Calculated properties

| Formula | Case | Method | Remark | Bonded O–Zr distance [angstrom] | Surface–adsorbate O–Hf bond length [angstrom] | H···A contact length of the accepted hydrogen bond (D = O) [angstrom] |
|---|---|---|---|---|---|---|
| OH-terminated m-ZrO2(-111) (4.5 bridging OH nm⁻²) | surface O atom (bonded to Zr, and to Hf of the adsorbate; accepting an H bond from O; 0.4 Å above the adsorbate-free surface's top heavy atom) beside the adsorbed product of the step O-Hf(NMe2)3* + H2O → O-Hf(NMe2)2(OH)* + HNMe2 (earlier: Hf(NMe2)4 binds at O-H and loses NMe2 as HNMe2), coverage 0.75 × 10¹⁴ cm⁻² | r2SCAN+rVV10 | the product may have lower forms | 2.09 | 1.89 | 2.07 |